CH₃CH₂I* dissociation to CH₂CH₂I* + H* on CH₂CHCHCH₂/Mo(110) with 1.8 CH₂CHCHCH₂ species/nm², 1.12 nm² surface supercell / harmonic transition-state theory on r²SCAN+rVV10//rev-vdW-DF2 (remark: the same calculation in rev-vdW-DF2 missed its lab check on clean surfaces' barriers; the layer has a lower arrangement that the search missed; any barrier to entering the layer is left out; the saddle is mainly another motion than the bond's breaking; further bonds break past the saddle) / log10(sr) at 300 °C, with sr the reactive sticking coefficient without blocking by the layer 0.0
acac ligand detachment from Ir(acac)3* to give Ir(acac)2* + acac* on Ir(111) with Al preadsorbed at 11.2 × 10¹⁴ atoms/cm², 1.61 nm² cell, acac: acetylacetonate / harmonic transition-state theory on RPBE//rev-vdW-DF2 (remark: the surface itself rearranges; the layer rearranges into a higher form than its reference, and a lower one may exist; the search may have missed a lower arrangement of the layer; DFT didn't follow the whole path; may be too fast, as any rise to the separated fragments isn't counted) / log10 of the reactive sticking probability at 300 °C -16.8